Calculated properties

Within PBEsol with a finer k-mesh on r²SCAN+rVV10 geometries, a shorted capacitor of wurtzite AlN (0001) between V-ended VN(111) electrodes (8 cation planes thick, rock-salt VN strained to fit the film, abrupt single-domain model) (remark: the same calculation in r2SCAN+rVV10 missed its lab check; the electrode is strained by up to 5.6%; an electrode reconstructed; includes any change in the interface's bonding) is found to have an n-type Schottky barrier for P away from the electrode relative to P toward it of -1.22 eV.
A surface Si atom (bonded to 3 O, and to F of the adsorbate; 1.8 Å below the adsorbate-free surface's top heavy atom) beside reacted GeF4 (split into F3GeHO (with OH from the slab, with no bond to the surface) and F (on Si)) on SiO2(101) (α-cristobalite, single SiOH: 4.9 nm⁻²) (coverage = 0.61/nm2) was studied in PBEsol ΔSCF on r²SCAN+rVV10 geometries (remark: its lab check passed, but had no case like this; other products may be lower), where its silicon 2p3/2 ionisation energy referred to the adsorbate-free surface's vacuum level after calibration against a single measured line equals 108.84 eV and its Si 2p3/2 binding energy shift relative to the substrate peak equals 0.43 eV.
Within HSE06 on r²SCAN geometries, an O atom (bonded to 2 In and 1 Ga; 3.12 Å from the defect) at an O vacancy (charge +2; the missing O was bonded to 2 In and 1 Ga; nearest metals In at 2.4 Å, Ga at 2.5 Å, In at 2.6 Å, Ga at 3.2 Å and In at 3.4 Å) in low-density a-InGaZnO4 (ρ = 5.24 g/cm³) (remark: such values missed their lab check; a learned potential made the glass) is found to have a C_Q(¹⁷O) of 5.27 MHz.
Within PBEsol ΔSCF on r²SCAN+rVV10 geometries, a C atom (in C5H7O2; bonded to O and 2 C; one of 2 alike) of reacted acetylacetone (enol) (split into C5H7O2 (on Hf) and H (on O)) on hydroxylated monoclinic HfO2(001), with 7.6 bridging OH per nm² (coverage 0.95 per nm²) (remark: not checked against measurements; other products may be lower) is found to have a C 1s binding energy shift vs. gas-phase acetylacetone (reference C bonded to O and 2 C, bond lengths to non-H atoms 1.31, 1.38 and 1.49 Å) of -1.07 eV.
An O atom (bonded to 3 In and 1 Zn; 2.42 Å from the defect) at an O vacancy (charge +2; the missing O was bonded to 2 In and 2 Zn; nearest metals In at 2.2 Å, Zn at 2.3 Å, Zn at 2.4 Å, In at 2.5 Å and In at 3.4 Å) in amorphous mixed oxide of indium, gallium and zinc in the atomic proportions 4:2:3 was studied in HSE06 on r²SCAN geometries (remark: such values missed their lab check; a learned potential made the glass), where its C_Q(¹⁷O) equals -3.74 MHz.
H2S adsorbed on bare Si0.5Ge0.5(100), with buckled dimers (p(2×2)) (coverage 0.82 per nm², intact) was studied in RPA+rSE@PBEsol//r²SCAN+rVV10 (remark: this method missed its lab check; one random arrangement of the alloy; at best metastable, as a reacted form is lower in r2SCAN+rVV10), where its binding energy to the surface (negative if bound) equals -0.89 eV.
a free-standing (0001) film of 5 cation layers cut from layered hexagonal (P63/mmc) AlN (indexed on a 3.3 × 3.3 × 4.1 Å cell, bare) was studied in one-shot HSE06 on r²SCAN+rVV10 orbitals and geometries (remark: this method missed its lab check; the k-mesh can miss a band edge), where its E_vac − E_VBM(bulk) averaged over both surfaces equals 5.58 eV.
A freestanding 0.4-nm-thick (001)-oriented thin film of tetragonal Mo2N (dimolybdenum nitride) (No. 141) (6 monolayers) was studied in r2SCAN, where its relaxed interlayer distance between layers 1 and 2 from the top (negative because their order is reversed) equals -0.287 Å, its relaxed d_2,3 (top layer = 1) equals 0.415 Å and its relaxed d_3,4 (top layer = 1) equals 1.542 Å.